Simulation summary

compound & system & theory & remark & base-10 logarithm of the forward reaction rate constant in s⁻¹ at 200 °C & base-10 logarithm of the forward reaction rate constant in s⁻¹ at 300 °C & base-10 logarithm of the forward reaction rate constant in s⁻¹ at 400 °C & log10 k_b (s⁻¹ per site, unit coverages) at 300 °C \\
\hline
the reaction CH3OH* → CH3O* + H* on Rh(111) precovered with 1.9 (EtCp) per nm² & 1.57 nm² cell & harmonic transition-state theory on rev-vdW-DF2 & this method missed its lab check on clean surfaces' barriers & 5.6 & 6.7 & 7.5 & 6.8 \\